When the reaction MoCl5 → MoCl4* + Cl* (dissociative adsorption) on unpassivated monoclinic HfO<sub>2</sub>(-111) surface (in-plane supercell area 1.31 nm²) is calculated with transition-state theory on RPBE//r2SCAN+rVV10 (remark: r2SCAN+rVV10 missed its lab check on barriers), the log10 of the rate coefficient in s⁻¹ for crossing the barrier out of the adsorbed state at 100 °C is 9.0, the log10 of the rate coefficient in s⁻¹ for crossing the barrier out of the adsorbed state at 200 °C is 9.7, the log10 of the rate coefficient in s⁻¹ for crossing the barrier out of the adsorbed state at 300 °C is 10.2 and the log10 of the rate coefficient in s⁻¹ for crossing the barrier out of the adsorbed state at 400 °C is 10.5. When the reaction CH3* + H* → CH4(g) (recombinative desorption) at two bonded surface atoms (Si-CH3 and C-H) on otherwise H-terminated 4H-SiC(11-20) (in-plane supercell area 1.07 nm²) is calculated with transition-state theory on RPBE//r2SCAN+rVV10 (remark: r2SCAN+rVV10 missed its lab check on barriers), the log10[k(1100 °C)/s⁻¹] is 1.9, the log10[k(1350 °C)/s⁻¹] is 3.7 and the log10[k(1600 °C)/s⁻¹] is 5.1. When the reaction O-H* + SiH2I2 → O-SiHI2* + H2 (first ligand exchange) on amorphous SiO2 with 4.1 OH per nm² (1.45 nm² cell) is calculated with transition-state theory on HSE06-D3(BJ)//r2SCAN+rVV10 with a CCSD(T) cluster correction (remark: r2SCAN+rVV10 missed its lab check on barriers; a lower path may exist; one patch of a glass that a learned potential made), the common logarithm of the rate coefficient in s⁻¹ for reaction from the adsorbed state at T = 300 °C is -2.1 and the common logarithm of the rate coefficient in s⁻¹ for reaction from the adsorbed state at T = 400 °C is -0.1. When the reaction In(CH3)2* → InCH3* + CH3* (decomposition of an adsorbed fragment; the group's CH3 moves to a surface Ge atom that is three or more bonds from its site, and its In atom bonds to a surface Ge atom that is two bonds from its site) at the two atoms of one dimer (Ge-In(CH3)2 and Ge-CH3) on otherwise adsorbate-free Si(001)-(2×1) capped by one monolayer of Ge (in-plane supercell area 2.36 nm²) is calculated with transition-state theory on HSE06-D3(BJ)//r2SCAN+rVV10 (remark: r2SCAN+rVV10 missed its lab check on barriers; a state with two lone dangling bonds may have a lower, spin-polarized form), the log10[k(400 °C)/s⁻¹] is 11.3, the log10[k(600 °C)/s⁻¹] is 11.6, the log10[k(800 °C)/s⁻¹] is 11.8 and the log10[k(1000 °C)/s⁻¹] is 11.9. When the reaction PH2C(CH3)3(g) → PHC(CH3)3* + H* (dissociative adsorption) at two neighbouring rebonded atoms at a step's foot (bare Si and bare Si) on 2×1-reconstructed Si(001) with rebonded SB steps, otherwise H-terminated (in-plane supercell area 4.73 nm²) is calculated with transition-state theory on r2SCAN+rVV10 (remark: this method missed its lab check on barriers), the log10 of the rate coefficient in s⁻¹ for crossing the barrier out of the adsorbed state at 400 °C is 12.1, the log10 of the rate coefficient in s⁻¹ for crossing the barrier out of the adsorbed state at 600 °C is 12.3, the log10 of the rate coefficient in s⁻¹ for crossing the barrier out of the adsorbed state at 800 °C is 12.4 and the log10 of the rate coefficient in s⁻¹ for crossing the barrier out of the adsorbed state at 1000 °C is 12.5. When the reaction BH2* → BH* + H* (decomposition of an adsorbed fragment; the group's H moves to a surface Ge atom that is two bonds from its site, and its B atom bonds to a surface Sn atom that is bonded to its site) at the two atoms of one dimer (Ge-BH2 and Sn-H) on clean Ge(001)-(2×1) apart from the reaction site (in-plane supercell area 2.56 nm²) is calculated with transition-state theory on rev-vdW-DF2//r2SCAN+rVV10 (remark: r2SCAN+rVV10 missed its lab check on barriers; the surface rearranged as it relaxed), the log10[k(300 °C)/s⁻¹] is -0.5, the log10[k(400 °C)/s⁻¹] is 1.6 and the log10[k(500 °C)/s⁻¹] is 3.1. We ran transition-state theory on r2SCAN+rVV10 on the reaction N-H* + Ti(OiPr)4 → N-Ti(OiPr)3* + iPrOH (first ligand exchange) on β-Si<sub>3</sub>N<sub>4</sub> (0001) surface with NH<sub>2</sub> and NH densities of 6.0 and 6.0 nm⁻², respectively (in-plane supercell area 1.50 nm²) (remark: this method missed its lab check on barriers; the products lie above the transition state) and found that its log10 of the rate coefficient in s⁻¹ for crossing the barrier out of the adsorbed state at 100 °C is 3.8, its log10 of the rate coefficient in s⁻¹ for crossing the barrier out of the adsorbed state at 200 °C is 5.6, its log10 of the rate coefficient in s⁻¹ for crossing the barrier out of the adsorbed state at 300 °C is 6.8 and its log10 of the rate coefficient in s⁻¹ for crossing the barrier out of the adsorbed state at 400 °C is 7.7. When the etch step *MoO2Cl + *Cl → MoO2Cl2(g) (the Mo is an adatom, and takes Cl from the terrace) on Mo(110) at a terrace loading of 3.6 Cl/nm² (1.12 nm² slab cell) is calculated with transition-state theory on r2SCAN+rVV10 (remark: not checked against measurements; the products lie above the transition state), the lg(k/s⁻¹) for passage over the barrier at 25 °C is 1.5, the lg(k/s⁻¹) for passage over the barrier at 250 °C is 6.3 and the lg(k/s⁻¹) for passage over the barrier at 600 °C is 8.8. We ran transition-state theory on ωB97M-V//r2SCAN+rVV10 on the reaction O-ZnEt* + H2O → O-Zn(OH)* + C2H6 (co-reactant's ligand exchange; following O-H* + ZnEt2 → O-ZnEt* + C2H6; the grafted Zn is bonded to one O and two OH of the surface) on β-Ga<sub>2</sub>O<sub>3</sub>(010), hydroxylated, terminal OH 5.8 nm⁻², bridging OH 5.8 nm⁻² (in-plane supercell area 1.37 nm²) (remark: r2SCAN+rVV10 missed its lab check on barriers; the barrier may be largely the molecule's release from another site) and found that its log10 of the rate coefficient in s⁻¹ for crossing the barrier out of the adsorbed state at 300 °C is 8.1 and its log10 of the rate coefficient in s⁻¹ for crossing the barrier out of the adsorbed state at 400 °C is 8.8. When the reaction Bi (second layer) + Si (top layer) → Bi (top layer) + Si (second layer) (direct exchange between the top two layers; the two bonded atoms swap places directly, with no adatom or vacancy to help) on biaxially strained (−1.5%) clean Si(001)-(2×1) (in-plane supercell area 2.29 nm²) is calculated with transition-state theory on HSE06-D3(BJ)//r2SCAN+rVV10 (remark: not checked against measurements; its electronic state is in doubt), the log10 k (s⁻¹) for barrier crossing starting from an intermediate, 400 °C is 8.3, the log10 k (s⁻¹) for barrier crossing starting from an intermediate, 600 °C is 9.5, the log10 k (s⁻¹) for barrier crossing starting from an intermediate, 800 °C is 10.2 and the log10 k (s⁻¹) for barrier crossing starting from an intermediate, 1000 °C is 10.7. When the reaction O-H* + ZrCl4 → O-ZrCl3* + HCl (first ligand exchange) on hydroxylated wurtzite ZnO(10-10), with 3.0 terminal OH, 3.0 bridging OH and 3.0 H2O per nm² (in-plane supercell area 1.34 nm²) is calculated with transition-state theory on RPBE//r2SCAN+rVV10 (remark: r2SCAN+rVV10 missed its lab check on barriers; other bonds change too; the saddle may be that of another motion), the log10 of the rate coefficient in s⁻¹ for crossing the barrier out of the adsorbed state at 100 °C is -2.5, the log10 of the rate coefficient in s⁻¹ for crossing the barrier out of the adsorbed state at 200 °C is 0.5, the log10 of the rate coefficient in s⁻¹ for crossing the barrier out of the adsorbed state at 300 °C is 2.5 and the log10 of the rate coefficient in s⁻¹ for crossing the barrier out of the adsorbed state at 400 °C is 3.9. We ran transition-state theory on rev-vdW-DF2//r2SCAN+rVV10 on the reaction C2H5* → H* + C2H4(g) (β-hydride elimination; the group's β H atom goes to a surface Ga atom that is two bonds from its site) at two neighbouring top atoms (Ga-C2H5 and Ga-H) on otherwise H-covered GaN(0001) (H on three top atoms in four, 1.05 nm² cell) (remark: not checked against measurements; the products lie above the transition state) and found that its log10[k(700 °C)/s⁻¹] is 8.4, its log10[k(900 °C)/s⁻¹] is 9.2 and its log10[k(1100 °C)/s⁻¹] is 9.7.